Formula, Symmetry, System, Functional, Remark, Energy relative to the P1 order [meV/atom]
Y2CBrCl, Cm, Cm order, DFT (LDA), doubtful: it includes the strain energy of another functional's geometry, 0.133
CuTaVO6, P-1, "P-1-type order, 67% pairs of dissimilar atoms", LDA+U, not the ground state; doubtful: it includes the strain energy of another functional's geometry, -6.409
Ba2SiGeTe6, P-1, "P-1-type order, 0% pairs of dissimilar atoms", DFT-PBEsol, -, -1.117
MgGaAlS3Se, Cc, -, DFT-r2SCAN, -, 39.20